Calculated properties

* clean TiN(100) surface, reaction MoCp2H2 → MoH2(C5H5)* + C5H5* (MoCp2H2 = bis(cyclopentadienyl)dihydridomolybdenum) at a full inhibitor layer of butanethiol (bound by BuSH → C4H9S* + ½ H2; 5.6 per nm²), less one molecule per cell,, 1.78 nm² supercell, gas pressure 10 Pa: transition-state theory on rev-vdW-DF2//r²SCAN+rVV10 (remark: not checked against measurements; from a constrained structure, not a true saddle; the inhibitors move aside, over an unknown barrier; the reference layer relaxed to a lower form; with estimated vibrations) log10 of the first-order rate constant for reaction of the adsorbed species, in s⁻¹, at 250 °C -22.8